{"formula": "bare Ru(0001)", "case": "reaction Ru(tmm)(CO)3 → Ru(tmm)(CO)3* (between the inhibitors; Ru(tmm)(CO)3 = tricarbonyl(trimethylenemethane)ruthenium) at a full inhibitor layer of butyl(dimethylamino)dimethylsilane (bound by SiMe2(nBu)(NMe2) → SiC8H20N* + ½ H2; 1.9 per nm²), 1.57 nm² cell", "xc": "optB88-vdW//r²SCAN+rVV10", "remark": "not checked against measurements; the inhibitors move aside, over an unknown barrier", "reaction energy (from the separated reactants to the adsorbed products) [eV]": -1.78}
{"formula": "bare Mo(110)", "case": "reaction MoCl5 → MoCl4* + Cl* at a full inhibitor layer of phenylphosphonic acid (bound by PhPO3H2 → PC6H6O3* + ½ H2; 2.0 per nm²), 1.54 nm² cell", "xc": "r²SCAN+rVV10", "remark": "not checked against measurements; other bonds change too; the inhibitors move aside, over an unknown barrier", "reaction energy (from the separated reactants to the adsorbed products) [eV]": -3.61}